DFT results

crystal  system  functional  remark  result
N(CH3)2-precovered Mo(110) (4.5 N(CH3)2 per nm²) with adsorbed CH2OH  1.12 nm² surface supercell  rev-vdW-DF2  the layer rearranges into a higher form than its reference, and a lower one may exist  q_Bader(ads) -0.59 e; adsorbate-induced work function change -0.10 eV; highest-frequency harmonic mode of the adsorbate 3517 cm⁻¹
180° domain boundary on (31-40) in wurtzite BeO  IDB*, kink density 1 per 3.5 cells, wall displacement via kink migration, ε_xx = ε_yy = -2% with z along the polar axis  LDA on r2SCAN+rVV10 geometries  not checked against measurements  domain wall formation energy per unit area 303.1 mJ/m²; ΔE‡ for a one-step displacement of the whole domain wall, per wall area 170.3 mJ/m²